Calculated properties

KCdTlCl6 in P312
functional: hybrid DFT (HSE06)
volumetric mass density: 3.378 g/cm³
mean nearest-neighbor separation: 2.674 Å
lattice constant a: 6.814 Å
c-axis lattice parameter: 6.951 Å
mean bond length between the K site and its 6 nearest neighbours: 3.207 Å

tetragonal ordered Mg0.25Cd0.75O in I4/mmm
functional: DFT (r2SCAN)
volumetric mass density: 7.140 g/cm³
mean nearest-neighbor separation: 2.227 Å
lattice constant a: 4.609 Å
c-axis lattice parameter: 9.320 Å
mean bond length between the Cd site and its 6 nearest neighbours: 2.345 Å

rhombohedral Mg3AlGaS6 (magnesium aluminum gallium sulfide) in R3m
functional: DFT (r2SCAN)
volumetric mass density: 2.608 g/cm³
mean nearest-neighbor separation: 2.393 Å
lattice constant a: 3.851 Å
c-axis lattice parameter: 53.84 Å
mean first-shell distance at the S site: 2.457 Å

cubic HfIr2Zn intermetallic in Fm-3m
functional: DFT (r2SCAN)
volumetric mass density: 16.93 g/cm³
mean nearest-neighbor separation: 2.715 Å
lattice constant a: 6.270 Å
mean bond length between the Ir site and its 8 nearest neighbours: 2.715 Å

tetragonal Sr2SiO4 (strontium orthosilicate) in I4/mmm
functional: DFT (r2SCAN)
volumetric mass density: 5.285 g/cm³
mean nearest-neighbor separation: 2.028 Å
lattice constant a: 3.705 Å
c-axis lattice parameter: 12.24 Å
mean bond length between the Sr site and its 9 nearest neighbours: 2.587 Å
measured: Sr2SiO4 (phase not stated): density 4.5 g/cm³

IrPdCuAl in F-43m, +0.5% uniaxial strain along [110]
functional: DFT (r2SCAN)
volumetric mass density: 12.10 g/cm³
mean nearest-neighbor separation: 2.584 Å
smallest first-neighbour distance of copper: 2.585 Å
longest Cu–X distance (X = first-shell neighbor): 2.592 Å
mean strain normal to the load axis: -0.161 %

trigonal In6P3BiSb2 in P3m1
functional: DFT (r2SCAN)
volumetric mass density: 5.548 g/cm³
mean nearest-neighbor separation: 2.641 Å
lattice constant a: 4.421 Å
c-axis lattice parameter: 21.83 Å
mean bond length between the Bi site and its 4 nearest neighbours: 2.849 Å

monoclinic PdGeS4 in P2/m
functional: r²SCAN+rVV10
volumetric mass density: 4.324 g/cm³
mean nearest-neighbor separation: 2.378 Å
lattice constant a: 5.963 Å
cell parameter along the b axis: 3.447 Å
c-axis lattice parameter: 6.058 Å
angle β between the conventional lattice vectors a and c: 108.6 degrees

tetragonal KCaP (potassium calcium phosphide) in P4/nmm
functional: DFT (r2SCAN)
volumetric mass density: 2.256 g/cm³
mean nearest-neighbor separation: 2.931 Å
lattice constant a: 4.390 Å
c-axis lattice parameter: 8.412 Å
mean bond length between the K site and its 12 nearest neighbours: 3.404 Å

rhombohedral Pb3Ge5 (lead germanide) in R3m
functional: DFT (r2SCAN)
volumetric mass density: 7.189 g/cm³
mean nearest-neighbor separation: 2.634 Å
lattice constant a: 3.942 Å
c-axis lattice parameter: 50.71 Å
mean bond length between the Pb site and its 4 nearest neighbours: 3.198 Å

tetragonal ordered RhZn0.5Mg0.5 in P4/mmm
functional: DFT (r2SCAN)
volumetric mass density: 8.743 g/cm³
mean nearest-neighbor separation: 2.610 Å
lattice constant a: 3.045 Å
c-axis lattice parameter: 6.053 Å
mean bond length between the Mg site and its 8 nearest neighbours: 2.677 Å

monoclinic Cd4Hg2Se2TeS3 in C2
functional: hybrid DFT (HSE06)
volumetric mass density: 6.030 g/cm³
mean nearest-neighbor separation: 2.600 Å
lattice constant a: 6.105 Å
cell parameter along the b axis: 18.21 Å
c-axis lattice parameter: 6.105 Å
angle β between the conventional lattice vectors a and c: 90.04 degrees

orthorhombic TaTi3Si4 (tantalum titanium silicide) in Pmm2
functional: DFT (r2SCAN)
volumetric mass density: 6.027 g/cm³
mean nearest-neighbor separation: 2.659 Å
lattice constant a: 2.891 Å
cell parameter along the b axis: 8.352 Å
c-axis lattice parameter: 4.985 Å
mean bond length between the Ta site and its 12 nearest neighbours: 2.789 Å

Rh2CdIn in P4/mmm
functional: DFT (r2SCAN)
volumetric mass density: 11.02 g/cm³
mean nearest-neighbor separation: 2.754 Å
lattice constant a: 3.191 Å
c-axis lattice parameter: 6.407 Å
mean bond length between the Cd site and its 8 nearest neighbours: 2.794 Å

trigonal Ba3ZrSn2O9 (barium zirconium tin oxide) in P-3m1
functional: DFT (r2SCAN)
volumetric mass density: 6.828 g/cm³
mean nearest-neighbor separation: 2.240 Å
lattice constant a: 5.875 Å
c-axis lattice parameter: 7.197 Å
mean bond length between the Zr site and its 6 nearest neighbours: 2.093 Å

hexagonal LiSnP (lithium tin phosphide) in P63mc
functional: DFT (r2SCAN)
volumetric mass density: 4.191 g/cm³
mean nearest-neighbor separation: 2.757 Å
lattice constant a: 4.828 Å
c-axis lattice parameter: 6.149 Å
mean bond length between the Sn site and its 10 nearest neighbours: 3.021 Å